First-principles data

crystal, system, theory, remark, length of the breaking C-O bond in the transition state [Å], magnitude of the TS imaginary frequency with the slab atoms held fixed [1/cm], transition-state net Bader charge of the adsorbate [e], ΔE_ZPE‡ for the forward reaction [eV]
reaction CH3OH* → CH3* + OH* on Ir(211) precovered with 1.6 (MeCp) per nm², supercell area of 1.82 nm², rev-vdW-DF2, "a lower path, on which other bonds change too, may exist", 1.85, 595, -0.12, -0.12